{"formula": "one H2S molecule on free-standing graphene with a ten-atom hole (two fused rings) whose 8 rim atoms each carry one H", "xc": "rev-vdW-DF2 on r2SCAN+rVV10 geometries", "remark": "r2SCAN+rVV10 missed its lab check on the few such cases measured; a lower path may be missing; partly strain, at r2SCAN+rVV10's lattice constant", "ETS − E_sheet − E_gas for permeation [eV]": 0.27, "diffusion barrier through the sheet, starting from the physisorption site [eV]": 0.52}
{"formula": "O2 (one molecule) on pristine free-standing single-layer InSe", "xc": "HSE06-D3(BJ) on r2SCAN+rVV10 geometries", "remark": "r2SCAN+rVV10 missed its lab check on the few such cases measured; bonds of the sheet break open; one such state, which may not be the lowest", "ΔE for dissociative chemisorption from the free gas [eV]": -3.19}
{"formula": "one CH4 molecule on free-standing monolayer h-BN with a 13-atom hole (the three rings about one B) whose 9 rim atoms each carry one H", "xc": "RPBE-D3(0) on r2SCAN+rVV10 geometries", "remark": "r2SCAN+rVV10 missed its lab check on the few such cases measured; partly strain, at r2SCAN+rVV10's lattice constant; only a gas that has settled in a well meets a barrier", "ETS − E_sheet − E_gas for permeation [eV]": -0.179}
{"formula": "system of one He atom and a single unsupported 1H-MoTe2 sheet without defects", "xc": "RPBE-D3(0) on r2SCAN+rVV10 geometries", "remark": "r2SCAN+rVV10 missed its lab check on the few such cases measured; partly strain, at r2SCAN+rVV10's lattice constant", "ETS − E_sheet − E_gas for permeation [eV]": 3.81, "diffusion barrier through the sheet, starting from the physisorption site [eV]": 3.84, "energy barrier from the in-pore well to the highest point of the permeation path [eV]": 0.37}